Calculated properties

We ran r2SCAN+rVV10 on CsHSeO4 (P21/c) and found that its atomic volume is 16.8 Å³/atom.